Ru [P63/mmc], slip by 1/3[1-100] on (0001) / RPBE on r2SCAN geometries (remark: not checked against measurements) / γ$_{us}$ (normal relaxation only): 916 mJ/m² / γ-surface energy at the full slip vector, atoms relaxed only perpendicular to the slip plane: 593 mJ/m²
adsorbed AlH$_2$Br on the Al-terminated γ-TiAl(110) surface / rev-vdW-DF2 (remark: a bond is so stretched that an adsorbate may be little more than its pieces) / shortest Al–Ti bond length between adsorbate and surface: 2.63 Å / nearest-neighbor distance from adsorbate Al to surface Al: 2.78 Å / shortest H–Al bond length between adsorbate and surface: 1.77 Å / shortest H–Ti bond length between adsorbate and surface: 1.83 Å / Al–Br bond distance in the adsorbate: 2.30 Å / Al–H bond distance in the adsorbate: 1.81 Å
H/Si(001)-(2×1), band of the Ge-H stretch of GeH2 bonded to two Si (the higher in wavenumber of 2 such; one mode per cell) at the reacting site before the step H* + H* → H2(g) (with one atom from each of two neighbouring top atoms that aren't dimerised (SiH-H and GeH-H); each site atom also has an outer H), A$_{cell}$ = 2.4 nm² / rev-vdW-DF2 / average length of the bonds undergoing the stretching vibration: 1.544 Å
a-TiO$_2$ (4.1 OH/nm²), reaction HfCp2Cl2 → Hf(C5H5)2Cl* + Cl* (HfCp2Cl2 = dichlorobis(cyclopentadienyl)hafnium), slab cell with a surface area of 1.46 nm² / HSE06-D3(BJ)//r2SCAN+rVV10 (remark: not checked against measurements; one patch of a glass that a learned potential made) / annealed-surface reaction energy, separated reactants to adsorbed products: -1.75 eV
free-standing θ-Al$_2$O$_3$(-201) slab (C2/m) with 2 cation layers, orientation given in the axes of a 11.8 × 2.9 × 5.6 Å cell, both faces clean / one-shot HSE06 on r2SCAN+rVV10 orbitals and geometries (remark: not checked against measurements; the film left that phase as it relaxed, and what it became depends on the search; the k-mesh can miss a band edge) / ionisation energy on the higher-vacuum-level side: 9.37 eV / ionization energy of the surface with the lower vacuum level: 7.72 eV / electron affinity E$_{ea}$ of the termination with the higher vacuum energy: 3.91 eV / E$_{EA}$ on the low-vacuum-level side of the slab: 2.27 eV / computed band gap (counting any surface states): 5.5 eV
gaseous ZrMeF⁻, doublet, anion of: fluoro(methyl)zirconium / ωB97M-V//ωB97X-D3(BJ) / ΔE$_{el}$(doublet → quartet): 0.45 eV
polar o-ZrO$_2$ with 3.12% of the cations replaced by Mg and 1.56% of the O sites left vacant as compensation, in-plane lattice fixed to the polar phase's (111) plane at +3% biaxial strain, most stable orientation of this phase, one Zr$_{31}$MgO$_{63}$ special quasirandom structure / HSE06 on r2SCAN+rVV10 geometries (remark: not checked against measurements; the polar phase is strongly distorted; the best-oriented polar phase is strongly distorted) / highest occupied state relative to that of the polar Pca2_1 film (anion alignment): 0.00 eV / conduction band edge relative to that of the polar Pca21 film, with levels aligned at the anions: 0.00 eV
one Pd atom on free-standing graphene with a 555-777 divacancy / RPBE on r2SCAN+rVV10 geometries (remark: not checked against measurements) / E$_b$ for penetration through the sheet, from the landing site: 5.15 eV
atomic oxygen overlayer on the Mo/Si-terminated tetragonal MoSi$_2$(110) surface, lateral cell area: 1.25 nm² / RPBE//rev-vdW-DF2 (remark: not checked against measurements) / mean reaction energy per adsorbate for forming the adlayer from O$_2$(g), at 0.8 nm⁻²: -2.96 eV / mean reaction energy per adsorbate for forming the adlayer from O$_2$(g), at 2.4 nm⁻²: -2.87 eV / mean reaction energy per adsorbate for forming the adlayer from O$_2$(g), at 5.6 nm⁻²: -2.79 eV / mean reaction energy per adsorbate for forming the adlayer from O$_2$(g), at 11.2 nm⁻²: -2.65 eV / mean reaction energy per adsorbate for forming the adlayer from O$_2$(g), at 13.6 nm⁻²: -2.61 eV / mean reaction energy per adsorbate for forming the adlayer from O$_2$(g), at 16.8 nm⁻²: -2.54 eV
polar orthorhombic (Pca21) HfO2 with Ti on 6.25% of the cation sites, (111) film at -1% biaxial strain, one quasi-random Hf30Ti2O64 cell, single domain, axis 1 the long one and 3 along the polarization as counted from fluorite / r2SCAN meta-GGA (remark: not checked against measurements) / elastic stiffness constant C$_{11}$: 392 GPa / elastic stiffness constant C$_{22}$: 417 GPa / elastic stiffness constant C$_{33}$: 408 GPa / elastic stiffness constant C$_{23}$: 133 GPa / elastic stiffness constant C$_{13}$: 111 GPa / elastic stiffness constant C$_{12}$: 150 GPa
S–Ca pair (neutral atoms, isolated), lowest-lying state found, measured from the free-atom dissociation limit / scalar-relativistic PBE0 (remark: not checked against measurements) / interatomic potential at 0.15 Å: 11143.4 eV / interatomic potential at 0.2 Å: 6392.6 eV / interatomic potential at 0.25 Å: 4070.2 eV / interatomic potential at 0.3 Å: 2802.1 eV / interatomic potential at 0.35 Å: 1928.8 eV / interatomic potential at 0.4 Å: 1363.4 eV
gas-phase dissociative ionization e⁻ + Mg(OMe)2 → Mg(OMe)⁺ + OCH3 + 2 e⁻ / CCSD(T)//ωB97X-D3(BJ) (remark: not checked against measurements) / minimum energy thermochemically required for the reaction at 0 K: 11.49 eV